gaseous AgCl(N2)⁺, doublet, cation of: chloro(dinitrogen)silver / ωB97X-D3(BJ) / Ag Hirshfeld charge: 0.59 e / Cl Hirshfeld charge: 0.24 e / Hirshfeld charge on the dinitrogen ligand: 0.17 e / Hirshfeld Nα − Nβ for the Ag atom: 0.06 / Hirshfeld Nα − Nβ for the Cl atom: 0.94 / Hirshfeld spin population on the dinitrogen ligand: 0.00
gaseous AgS⁻, singlet, anion of: silver monosulfide / ωB97X-D3(BJ) / Ag Hirshfeld charge: -0.13 e / S Hirshfeld charge: -0.87 e
gaseous AgCp, name: (cyclopentadienyl)silver / ωB97X-D3(BJ) / Ag Hirshfeld charge: 0.44 e / Hirshfeld (stockholder) charge of coordinated cyclopentadienyl: -0.44 e
gaseous AgO⁻, triplet, anion of: silver monoxide / ωB97X-D3(BJ) / Ag Hirshfeld charge: -0.46 e / O Hirshfeld charge: -0.55 e / Hirshfeld Nα − Nβ for the Ag atom: 0.94 / Hirshfeld Nα − Nβ for the O atom: 1.06
gaseous AgCl(NH3)⁺, doublet, cation of: amminechlorosilver / ωB97X-D3(BJ) / Ag Hirshfeld charge: 0.48 e / Cl Hirshfeld charge: 0.21 e / Hirshfeld fragment charge of the coordinated ammonia molecule: 0.31 e / Hirshfeld Nα − Nβ for the Ag atom: 0.10 / Hirshfeld Nα − Nβ for the Cl atom: 0.90 / integrated Hirshfeld spin density on the NH₃ ligand: 0.00
gaseous Ag(NH3)⁻, singlet, in loosely held pieces, anion of: amminesilver / ωB97X-D3(BJ) / Ag Hirshfeld charge: -0.87 e
gaseous Ag(N2)⁺, singlet, cation of: (dinitrogen)silver / ωB97X-D3(BJ) / Ag Hirshfeld charge: 0.84 e / Hirshfeld charge on the dinitrogen ligand: 0.16 e
gaseous Ag(OH)⁺, doublet, cation of: hydroxosilver / ωB97X-D3(BJ) / Ag Hirshfeld charge: 0.80 e / net Hirshfeld charge of the hydroxide ligand: 0.20 e / Hirshfeld Nα − Nβ for the Ag atom: 0.02 / sum of Hirshfeld spin populations on O and H of the hydroxo ligand: 0.98